DFT results

According to r²SCAN+rVV10, a loss peak (mostly the O-H stretch of weakly hydrogen-bonded OH bonded to Si; the higher in wavenumber of 2 such) in the infrared difference spectrum (after less before, reacting groups only, field normal to the surface, 20 cm-1 line width) of the step O-H* + BCl3 → O-BCl2* + HCl on α-cristobalite SiO2(101) with 4.9 single silanols per nm² (1.6 nm² cell) (remark: not checked against measurements; the product may have lower forms) has a per-cell reduction in infrared intensity IIR, from peak height as a single-line equivalent of 8.7 km/mol. At the r²SCAN+rVV10 level, a loss peak (mostly the symmetric Ge-H stretch of GeH2 bonded to two Ge) in the infrared difference spectrum (after less before, reacting groups only, field normal to the surface, 20 cm-1 line width) of the step H* + H* → H2(g) (with both atoms from the first of two neighbouring top atoms that aren't dimerised (GeH-H and GeH-H); each site atom also has an outer H) on H-covered Ge(001)-2×1 (2.6 nm² cell) (remark: not checked against measurements; the product may have lower forms) shows a per-cell reduction in infrared intensity IIR, from peak height as a single-line equivalent of 9.2 km/mol. At the r²SCAN+rVV10 level, a loss peak (mostly the O-H stretch of OH bonded to two Hf) in the infrared difference spectrum (after less before, reacting groups only, field normal to the surface, 20 cm-1 line width) of the step O-H* + MoO2Cl2 → O-MoO2Cl* + HCl on amorphous HfO2 with 6.7 OH/nm² (lateral cell size 1.2 nm²) (remark: not checked against measurements; one small patch, and a learned potential made the glass; the product may have lower forms) shows a per-cell reduction in infrared intensity IIR, from peak height as a single-line equivalent of 48 km/mol. According to r²SCAN+rVV10, a loss peak (mostly the Si-H stretch of SiH3 bonded to O; the lower in wavenumber of 2 such) in the infrared difference spectrum (after less before, reacting groups only, field normal to the surface, 20 cm-1 line width) of the step O-SiH3* + H2O → O-SiH2(OH)* + H2 (earlier: SiH3(NiPr2) binds at O-H and loses NiPr2 as HNiPr2) on amorphous InGaZnO4 with 6.9 OH/nm² (lateral cell size 1.2 nm²) (remark: not checked against measurements; one small patch, and a learned potential made the glass; the product may have lower forms) has a per-cell reduction in infrared intensity IIR, from peak height as a single-line equivalent of 30 km/mol. At the r²SCAN+rVV10 level, a loss peak (mostly the Si-H stretch of SiH bonded to three C; the higher in wavenumber of 2 such) in the infrared difference spectrum (after less before, reacting groups only, field normal to the surface, 20 cm-1 line width) of the step SiH4(g) → SiH3* + H* (at two bonded surface atoms (bare Si and bare C)) on otherwise H-covered 4H-SiC(11-20) (1.1 nm² cell) (remark: not checked against measurements; the product may have lower forms) shows a per-cell reduction in infrared intensity IIR, from peak height as a single-line equivalent of 11 km/mol. At the r²SCAN+rVV10 level, a loss peak (mostly the O-H stretch of OH bonded to Si) in the infrared difference spectrum (after less before, reacting groups only, field normal to the surface, 20 cm-1 line width) of the step O-H* + MoO2Cl2 → O-MoO2Cl* + HCl on fully passivated Si(100)-2×1 with one OH on each dimer atom along one side of the row and one H on each along the other (lateral cell size 1.2 nm²) (remark: not checked against measurements; the product may have lower forms) shows a per-cell reduction in infrared intensity IIR, from peak height as a single-line equivalent of 19 km/mol.